First-principles data

Formula & Space group & System & Theory & Result \\
\hline
CdZn$_3$S$_3$Te & P3m1, no. 156 & -0.75% uniaxial strain along [1-100] & Stillinger-Weber (force field) & lowest zone-center optical phonon frequency (negative if imaginary) 56.82 cm^-1 \\
Sc$_6$AlSn & P4/mmm, no. 123 & - & PBEsol & lowest zone-center optical phonon frequency (negative if imaginary) 103.2 cm^-1; phonon-limited basal-plane resistivity at 300 K 77.82 μΩ·cm; c-axis electron-phonon resistivity at 300 K 77.68 μΩ·cm; EPC constant λ 0.912; electron mean free path λ (300 K) 2.002 nm \\
BaZnO$_2$ & Cmcm, no. 63 & at 5 GPa & PET-OMat-S (machine-learned potential) & Tr(κ$_L$)/3 at 300 K 5.120 W/m-K; average lattice thermal conductivity of the isotopically pure crystal at 300 K 5.159 W/m-K \\
AgTlSnF$_6$ & P312, no. 149 & - & r2SCAN & a 6.058 Å; lattice parameter c 5.434 Å; calculated density 5.240 g/cc; mean distance to the closest neighbouring atom 2.123 Å; mean nearest-neighbour (NN) separation for fluorine 1.980 Å \\